Simulation summary

According to SG4, ordered Cd<sub>0.25</sub>Hg<sub>0.75</sub>Te (Amm2) (+5.4% shear strain between [001] and [100]) has a frequency of the lowest Γ-point optical mode (negative values denote imaginary frequencies) of 17.07 1/cm.
At the r²SCAN level, Sc<sub>2</sub>PbHfO<sub>6</sub> (R3) shows a low-frequency dielectric constant of 25.6.